Computed values

| formula | space group | case | theory | remark | surface energy [J/m2] |
|---|---|---|---|---|---|
| WMoSe2S2 | P-6m2 | (0001) surface | r²SCAN+rVV10 | - | 0.19 |
| YPt₅Al(1 1 3) surface | P4/mmm, No. 123 | - | r2SCAN meta-GGA | - | 1.73 |
| TlAgCdTe2 | Pnma | (201) surface | r²SCAN+rVV10 | may be polar | 0.39 |
| Co23B6 | Fm-3m | (110) surface | r2SCAN meta-GGA | - | 2.64 |
| Na₇O₂(PO₄) | P2₁, No. 4 | (0 1 0) slab | r2SCAN meta-GGA | - | 0.58 |
| MgZr₃C₂N₂(2 0 1) surface | P-4m2, No. 115 | - | r2SCAN meta-GGA | - | 1.66 |
| W₂Cr₃Ga(10-14) surface | P-3m1, No. 164 | - | r2SCAN meta-GGA | - | 3.03 |
| TiVSe₄(0 0 1) surface | P2/m, No. 10 | - | r²SCAN+rVV10 | - | 0.19 |
| FeSi-type RuSi | P213 | (211) surface | r2SCAN meta-GGA | may be polar | 2.51 |
| AgCuSn₅Te₇(-1 1 2) surface | P1, No. 1 | - | r2SCAN meta-GGA | - | 0.21 |
| LiGdHg₁₆Be₂Se₂₀(0 1 -1) surface | P1, No. 1 | - | r²SCAN+rVV10 | - | 0.38 |
| NiFe₂O₄(0 0 1) surface | I-42d, No. 122 | - | r2SCAN meta-GGA | - | 1.45 |
| YCo₂B₂(1 0 3) surface | I4/mmm, No. 139 | spin polarization neglected | r2SCAN meta-GGA | - | 2.23 |
| Mg₂PCl(1 1 2) surface | I-42d, No. 122 | - | r2SCAN meta-GGA | - | 0.48 |
| Ni3Ru2Al6 | Immm | (123) surface, no spin | DFT-LDA | - | 2.12 |
| Th₂CN(10-17) surface | R-3m, No. 166 | - | r²SCAN+rVV10 | - | 1.42 |
| Zr₄W₃Mo₃Si₂(10-10) surface | P-6m2, No. 187 | - | r2SCAN meta-GGA | - | 2.50 |
| VCo3Si6 | P-4c2 | (001) surface, no spin | r2SCAN meta-GGA | perhaps lowered by a distortion | 1.29 |
| GaAl₂Sb₃(3 3 -1) surface | Cc, No. 9 | - | r²SCAN+rVV10 | - | 0.74 |
| Bi₃SbO₈(1 1 -1) surface | P-1, No. 2 | - | r2SCAN meta-GGA | - | 0.75 |
| Cu₂SiSe₃(1 0 0) surface | Cc, No. 9 | - | r2SCAN meta-GGA | may be polar | 0.51 |
| Nb₁₀Ge₇(20-21) surface | P-31m, No. 162 | - | r2SCAN meta-GGA | - | 2.00 |
| CsLaRh₄Si₄(0 0 1) surface | P4/mmm, No. 123 | - | r2SCAN meta-GGA | - | 0.34 |
| CuBe₃(01-12) surface | R3m, No. 160 | - | r2SCAN meta-GGA | - | 2.35 |